DFT results

In₃GaAs₄ [R3m]; r2SCAN; lattice parameter a 4.245 Å; unit-cell parameter c 41.65 Å
NiFe [C2]; PBEsol; lattice parameter a 4.301 Å; b 7.499 Å; unit-cell parameter c 4.296 Å; lattice angle β of the conventional cell 110.4 deg